DFT results

Within PBEsol, a (010) slab of Ca2O2Cl3 in No. 12 (4.0 Å film) is found to have a surface energy γ of 0.2 J/m².

The (100) surface of HfWO4 in P4/nmm (7.1 Å film) was studied in LDA (remark: doubtful: the cells may differ in a second way, such as a distortion that only some of them made, so their differences needn't come from the stated change), where its DOS within ~0.2 eV of EF equals 0.340 states/eV per atom.

Within rVV10, yttrium bromide (YBr3) in No. 148 is found to have a volume of 34 Å^3/atom.

Within AM05, a neutral native Y interstitial in RbYIn2Cl6 in No. 146 (30-atom cell, from the pure elements) (remark: doubtful: it includes the strain energy of another functional's geometry) is found to have a defect formation energy of 0.4 eV.

Sn on the Si site in Cu2HgSiS4 in No. 31 (1 in 4) was studied in HSE06, where its calculated largest energy gap near the Fermi level equals 1.492 eV and its calculated occupied-unoccupied gap equals 1.492 eV.

Within TM, a (100) film of MoCo2Pt (about 7 Å thick, with Ni for the outermost Co) is found to have a DOS within ~0.2 eV of EF of 0.993 states/eV per atom, a DOS spin polarization near EF of -4.64 % and a max. atomic spin moment ms of 1.193 μB.

Within HSE06, a neutral Sb-on-Ga antisite (site 2 of 6) in Ga6AlAsSb6 in R3m (42-atom cell) is found to have a DOS within ~0.4 eV of EF of 0.068 states/eV per atom.

potassium manganese chloride (KMnCl3) in No. 127 was studied in PET-OMat-S (machine-learned potential) (remark: not the ground state), where its GH equals 14.48 GPa, its Young's modulus E in the Hill approximation equals 37.78 GPa, its elastic stiffness c11 equals 46.47 GPa, its elastic stiffness c12 equals 20.37 GPa, its elastic stiffness c13 equals 25.94 GPa and its elastic stiffness c33 equals 55.26 GPa.